Calculated properties

formula & space group & case & functional & enthalpy of formation [eV atom⁻¹] \\
\hline
hexagonal SbTe & P6$_{3}$/mmc, No. 194 & initial structure: NiAs type & PET-OMAD-S (machine-learned potential) & 0.07 \\